DFT results

Crystal	Space group	System	Method	Result
tetragonal NiPb3P4	I-42m	-	DFT-LDA	density of states within about 0.2 eV of the Fermi energy 0.233 states/eV per atom
cubic NiCu2	Fm-3m	-	RPBE	volume 14.3 Å^3/atom
trigonal SrSb2O6	P-31m	with the lattice vectors of SrBi2O6	MS2	effective mass of electrons 0.38 m_e
tetragonal CaPbNb2O6	P4mm	-	DFT (PBE)	density of states within about 0.2 eV of the Fermi energy 0.303 states/eV per atom
PbHg5S3Se3	Cm	-	DFT-LDA	calculated electronic band gap 0.00 eV
orthorhombic CaPbTi2O6	Amm2	-	PBE+U	volume 13.3 Å^3/atom
rhombohedral Fe3Co3S8	R-3m	biaxial ε_∥ = +3%, (0001) plane	SevenNet-0 (machine-learned potential)	volume 15.2 Å^3/atom
rhombohedral In7PAs6	R3	-	r2SCAN+D3(BJ)-ATM	volume 27.8 Å^3/atom
IrWO5	Amm2	-	PET-OMat-S (machine-learned potential)	minimum optical phonon frequency ω_min at the Γ point (imaginary modes negative) 87.07 1/cm
tetragonal ordered SnS0.5Se0.5	P4/mmm	-	DFT (PBE)	ρ_calc 5.476 g/cm^3; mean NN distance 2.978 angstrom
tetragonal Na4PtO4	I4/m	-	SevenNet-0 (machine-learned potential)	elastic modulus C44 15.13 GPa
CuTe2Cl	-	2D form	HSE06 hybrid DFT	valence band maximum below the vacuum level 5.85 eV
CdI2-type SnSe2	-	-	PBE+D3(BJ)	arithmetic mean of the Voigt and Reuss shear moduli 19.68 GPa; Young's modulus (Voigt–Reuss–Hill average) 49.62 GPa; elastic modulus C11 102.6 GPa; elastic modulus C12 28.36 GPa; elastic modulus C13 18.12 GPa
rhombohedral ordered Mg0.5Cd0.5S0.5Te0.5	R3m	biaxial ε_∥ = +1%, (11-20) plane	DFT (PBE)	strain energy 1.163 meV per atom; average in-plane stress (σ_xx + σ_yy)/2 (tensile > 0) 0.715 GPa
tetragonal ordered KTa0.5Nb0.5O3	P4mm	biaxial ε_∥ = +2%, (001) plane	HSE06@PBE	calculated smallest valence-to-conduction band gap at the same k-point 3.938 eV
orthorhombic Mo3CB2	Amm2	-	r2SCAN meta-GGA	ρ_calc 8.098 g/cm^3; mean NN distance 1.905 angstrom; cell length a 6.278 angstrom; b lattice parameter 7.628 angstrom; lattice constant c 5.507 angstrom; average Mo-site bond length (first coordination sphere) 2.311 angstrom